r²SCAN run on Sn3Si2GeN8 (Cm) finished: shortest distance from Ge to its first shell of neighbours = 1.924 Å, longest distance from Ge to its first shell of neighbours = 2.134 Å
rVV10 run on triclinic CH₇Ga₃O (No. 2) (remark: without LO-TO splitting) finished: highest zone-center phonon = 2078 cm⁻¹
r²SCAN run on Sn2Se3 (R-3) finished: density of states within about 0.2 eV of the Fermi level = 0.289 states/eV per atom
SCAN run on rhombohedral Cu₆Pb (No. 166) (remark: doubtful: it includes the strain energy of another functional's geometry) finished: formation energy = 0.17 eV per atom
GAM run on Pb2ZnHgTe4 (P2/m), at 6 GPa finished: density of states within about 0.2 eV of the Fermi level = 0.257 states/eV per atom
GAM run on trigonal Eu₂H₃Cl (No. 164) finished: magnetic moment = 2.33 μB per atom
SevenNet-0 (machine-learned potential) run on trigonal Ga₄B₂As₅Sb (No. 156) finished: bulk modulus = 66 GPa
r²SCAN run on weberite Na₂NiCrF₇, biaxially strained by -0.5% in the (001) plane finished: largest spin moment on one atom = 2.882 μB, energy relative to the unstrained cell = 0.441 meV/atom, mean in-plane stress, positive in tension = -0.734 GPa